DFT results

Compound & Space group & Case & Theory & Remark & Result \\
\hline
TaN & P-6m2 & H trapped at a vacancy of Ta, H next to 2 Ta and 4 N & r²SCAN & not checked against measurements & binding energy E$_b$ between the vacancy and the H interstitial (zero-point vibrations omitted, positive if binding is favourable) 1.29 eV; ZPE-corrected binding energy of interstitial hydrogen to the vacancy (positive for attraction) 1.33 eV \\
Pd$_2$Si & P-62m & V_Si–H complex, lowest-energy Si site, H coordinated to 3 Pd & r²SCAN & not checked against measurements & binding energy E$_b$ between the vacancy and the H interstitial (zero-point vibrations omitted, positive if binding is favourable) 0.77 eV; ZPE-corrected binding energy of interstitial hydrogen to the vacancy (positive for attraction) 0.76 eV \\
TaC & Fm-3m & H trapped at a vacancy of Ta, H next to 1 C & r²SCAN+rVV10 on rescaled r²SCAN geometries & not checked against measurements & binding energy E$_b$ between the vacancy and the H interstitial (zero-point vibrations omitted, positive if binding is favourable) 1.85 eV; H–vacancy binding energy (relative to interstitial H, positive for attraction, with r2SCAN ZPE correction) 1.89 eV \\
VC & Fm-3m & hydrogen trapped by the vanadium vacancy, 5-fold V-coordinated H, matrix C moved away from the lattice positions & PBEsol on rescaled r²SCAN geometries & not checked against measurements; run without spin, though r2SCAN would give the crystal moments; the lone vacancy reconstructs, with host C displaced off the lattice sites & binding energy E$_b$ between the vacancy and the H interstitial (zero-point vibrations omitted, positive if binding is favourable) 2.05 eV; H–vacancy binding energy (relative to interstitial H, positive for attraction, with r2SCAN ZPE correction) 2.19 eV \\
Ti$_2$N & P4$_2$/mnm & V_Ti–H complex, H coordinated by 3 Ti and 1 N & RPBE on rescaled r²SCAN geometries & not checked against measurements & binding energy E$_b$ between the vacancy and the H interstitial (zero-point vibrations omitted, positive if binding is favourable) 0.34 eV; H–vacancy binding energy (relative to interstitial H, positive for attraction, with r2SCAN ZPE correction) 0.36 eV \\
MoC & P-6m2 & V_Mo–H complex, H in 1-fold C coordination & RPBE on rescaled r²SCAN geometries & not checked against measurements & binding energy E$_b$ between the vacancy and the H interstitial (zero-point vibrations omitted, positive if binding is favourable) 0.93 eV; H–vacancy binding energy (relative to interstitial H, positive for attraction, with r2SCAN ZPE correction) 0.95 eV \\
Fe & Im-3m & H bound to a monovacancy, ferromagnetic phase, 5 Fe in the first coordination shell of H & RPBE & - & binding energy E$_b$ between the vacancy and the H interstitial (zero-point vibrations omitted, positive if binding is favourable) 0.50 eV; ZPE-corrected binding energy of interstitial hydrogen to the vacancy (positive for attraction) 0.60 eV \\
PtAl2 & Fm-3m & H trapped at a vacancy of Al, H next to 1 Pt and 1 Al & r²SCAN+rVV10 on rescaled r²SCAN geometries & not checked against measurements & binding energy E$_b$ between the vacancy and the H interstitial (zero-point vibrations omitted, positive if binding is favourable) 0.61 eV; H–vacancy binding energy (relative to interstitial H, positive for attraction, with r2SCAN ZPE correction) 0.62 eV \\
TaB$_2$ & P6/mmm & V_B–H complex, H coordinated by 3 Ta and 4 B & r²SCAN+rVV10 on rescaled r²SCAN geometries & not checked against measurements; the real crystal is probably full of vacancies, unlike this ideal one & binding energy E$_b$ between the vacancy and the H interstitial (zero-point vibrations omitted, positive if binding is favourable) 1.60 eV; H–vacancy binding energy (relative to interstitial H, positive for attraction, with r2SCAN ZPE correction) 1.61 eV \\
Mo$_2$C & Pbcn & V_Mo–H complex, H coordinated by 3 Mo and 1 C & RPBE on rescaled r²SCAN geometries & not checked against measurements & binding energy E$_b$ between the vacancy and the H interstitial (zero-point vibrations omitted, positive if binding is favourable) 0.31 eV; H–vacancy binding energy (relative to interstitial H, positive for attraction, with r2SCAN ZPE correction) 0.26 eV \\
RuO$_2$ & P4$_2$/mnm & V_O–H complex, H coordinated by 3 Ru and 1 O & r²SCAN+rVV10 on rescaled r²SCAN geometries & not checked against measurements; run without spin, though r2SCAN would give the crystal moments & binding energy E$_b$ between the vacancy and the H interstitial (zero-point vibrations omitted, positive if binding is favourable) 1.19 eV; H–vacancy binding energy (relative to interstitial H, positive for attraction, with r2SCAN ZPE correction) 1.33 eV \\
AuAl$_2$ & Fm-3m & V_Al–H complex, H coordinated by 1 Au and 1 Al & r²SCAN+rVV10 on rescaled r²SCAN geometries & not checked against measurements & binding energy E$_b$ between the vacancy and the H interstitial (zero-point vibrations omitted, positive if binding is favourable) 0.74 eV; H–vacancy binding energy (relative to interstitial H, positive for attraction, with r2SCAN ZPE correction) 0.76 eV \\
Ta2C & P-3m1 & H trapped at a vacancy of Ta, H next to 3 Ta & RPBE on rescaled r²SCAN geometries & not checked against measurements & binding energy E$_b$ between the vacancy and the H interstitial (zero-point vibrations omitted, positive if binding is favourable) 0.77 eV; H–vacancy binding energy (relative to interstitial H, positive for attraction, with r2SCAN ZPE correction) 0.81 eV \\
ZrC & Fm-3m & V_C–H complex, H in 6-fold Zr coordination & RPBE on rescaled r²SCAN geometries & not checked against measurements & binding energy E$_b$ between the vacancy and the H interstitial (zero-point vibrations omitted, positive if binding is favourable) 1.58 eV; H–vacancy binding energy (relative to interstitial H, positive for attraction, with r2SCAN ZPE correction) 1.74 eV \\
TiAl$_3$ & I4/mmm & V_Ti–H complex, H coordinated by 1 Ti and 3 Al & r²SCAN & not checked against measurements; a site further from the vacancy may bind it more & binding energy E$_b$ between the vacancy and the H interstitial (zero-point vibrations omitted, positive if binding is favourable) -0.07 eV; ZPE-corrected binding energy of interstitial hydrogen to the vacancy (positive for attraction) -0.06 eV \\
Ti$_2$CN & I4$_1$/amd & V_Ti–H complex, H in 1-fold C coordination & RPBE on rescaled r²SCAN geometries & not checked against measurements & binding energy E$_b$ between the vacancy and the H interstitial (zero-point vibrations omitted, positive if binding is favourable) 1.80 eV; H–vacancy binding energy (relative to interstitial H, positive for attraction, with r2SCAN ZPE correction) 1.87 eV \\
NbN & P-6m2 & V_N–H complex, H coordinated by 6 Nb and 2 N & RPBE on rescaled r²SCAN geometries & not checked against measurements & binding energy E$_b$ between the vacancy and the H interstitial (zero-point vibrations omitted, positive if binding is favourable) 0.53 eV; H–vacancy binding energy (relative to interstitial H, positive for attraction, with r2SCAN ZPE correction) 0.69 eV \\
VN & P-6m2 & hydrogen trapped by the vanadium vacancy, H in 1-fold N coordination & RPBE on rescaled r²SCAN geometries & not checked against measurements & binding energy E$_b$ between the vacancy and the H interstitial (zero-point vibrations omitted, positive if binding is favourable) 0.54 eV; H–vacancy binding energy (relative to interstitial H, positive for attraction, with r2SCAN ZPE correction) 0.55 eV \\
W$_2$C & P-31m & V_C–H complex, lowest-energy C site, H coordinated to 6 W & r²SCAN & not checked against measurements & binding energy E$_b$ between the vacancy and the H interstitial (zero-point vibrations omitted, positive if binding is favourable) 0.50 eV; ZPE-corrected binding energy of interstitial hydrogen to the vacancy (positive for attraction) 0.46 eV \\
TiSi & Pnma & V_Ti–H complex, H coordinated by 3 Ti and 4 Si & r²SCAN & not checked against measurements & binding energy E$_b$ between the vacancy and the H interstitial (zero-point vibrations omitted, positive if binding is favourable) 0.27 eV; ZPE-corrected binding energy of interstitial hydrogen to the vacancy (positive for attraction) 0.29 eV \\
Ti$_2$AlC & P6$_3$/mmc & V_Al–H complex, H in 3-fold Ti coordination & r²SCAN & not checked against measurements & binding energy E$_b$ between the vacancy and the H interstitial (zero-point vibrations omitted, positive if binding is favourable) 0.73 eV; ZPE-corrected binding energy of interstitial hydrogen to the vacancy (positive for attraction) 0.77 eV \\
HfC & Fm-3m & V_C–H complex, H in 6-fold Hf coordination & PBEsol on rescaled r²SCAN geometries & not checked against measurements & binding energy E$_b$ between the vacancy and the H interstitial (zero-point vibrations omitted, positive if binding is favourable) 1.67 eV; H–vacancy binding energy (relative to interstitial H, positive for attraction, with r2SCAN ZPE correction) 1.84 eV \\
Ta2AlC & P63/mmc & H trapped at a vacancy of C, H next to 6 Ta & r²SCAN & not checked against measurements & binding energy E$_b$ between the vacancy and the H interstitial (zero-point vibrations omitted, positive if binding is favourable) 0.94 eV; ZPE-corrected binding energy of interstitial hydrogen to the vacancy (positive for attraction) 0.96 eV \\
NbAl$_3$ & I4/mmm & V_Al–H complex, symmetry-distinct Al site of lowest energy, 2 H–Nb and 2 H–Al contacts & r²SCAN & not checked against measurements; it has a very soft mode at the vacancy, so its vibrations are rough & ZPE-corrected binding energy of interstitial hydrogen to the vacancy (positive for attraction) 0.90 eV \\
Mo3Al & Pm-3n & H trapped at a vacancy of Mo, H next to 3 Mo and 1 Al & PBEsol on rescaled r²SCAN geometries & not checked against measurements & binding energy E$_b$ between the vacancy and the H interstitial (zero-point vibrations omitted, positive if binding is favourable) 0.84 eV; H–vacancy binding energy (relative to interstitial H, positive for attraction, with r2SCAN ZPE correction) 0.86 eV \\
TiN & Fm-3m & V_N–H complex, H in 6-fold Ti coordination & r²SCAN & not checked against measurements & binding energy E$_b$ between the vacancy and the H interstitial (zero-point vibrations omitted, positive if binding is favourable) 2.83 eV; ZPE-corrected binding energy of interstitial hydrogen to the vacancy (positive for attraction) 2.92 eV \\
TiAlN$_2$ & I4$_1$/amd & V_N–H complex, H coordinated by 3 Ti and 3 Al & r²SCAN & not checked against measurements & binding energy E$_b$ between the vacancy and the H interstitial (zero-point vibrations omitted, positive if binding is favourable) 2.53 eV; ZPE-corrected binding energy of interstitial hydrogen to the vacancy (positive for attraction) 2.65 eV \\
ZrB$_2$ & P6/mmm & V_B–H complex, H in 1-fold B coordination & PBEsol on rescaled r²SCAN geometries & not checked against measurements & binding energy E$_b$ between the vacancy and the H interstitial (zero-point vibrations omitted, positive if binding is favourable) 1.84 eV; H–vacancy binding energy (relative to interstitial H, positive for attraction, with r2SCAN ZPE correction) 1.92 eV \\
RhSi & Pnma & H trapped at a vacancy of Rh, H next to 1 Rh and 1 Si & RPBE on rescaled r²SCAN geometries & not checked against measurements & binding energy E$_b$ between the vacancy and the H interstitial (zero-point vibrations omitted, positive if binding is favourable) 0.48 eV; H–vacancy binding energy (relative to interstitial H, positive for attraction, with r2SCAN ZPE correction) 0.44 eV \\
NbC & Fm-3m & V_C–H complex, H in 6-fold Nb coordination & RPBE on rescaled r²SCAN geometries & not checked against measurements & binding energy E$_b$ between the vacancy and the H interstitial (zero-point vibrations omitted, positive if binding is favourable) 1.97 eV; H–vacancy binding energy (relative to interstitial H, positive for attraction, with r2SCAN ZPE correction) 2.14 eV \\
IrAl & Pm-3m & V_Al–H complex, H in 2-fold Ir coordination & PBEsol on rescaled r²SCAN geometries & not checked against measurements; the real crystal is probably full of vacancies, unlike this ideal one & binding energy E$_b$ between the vacancy and the H interstitial (zero-point vibrations omitted, positive if binding is favourable) 0.97 eV; H–vacancy binding energy (relative to interstitial H, positive for attraction, with r2SCAN ZPE correction) 0.99 eV \\
Ni$_2$Si & Pnma & V_Si–H complex, H in 5-fold Ni coordination & PBEsol on rescaled r²SCAN geometries & not checked against measurements & binding energy E$_b$ between the vacancy and the H interstitial (zero-point vibrations omitted, positive if binding is favourable) 1.10 eV; H–vacancy binding energy (relative to interstitial H, positive for attraction, with r2SCAN ZPE correction) 1.11 eV \\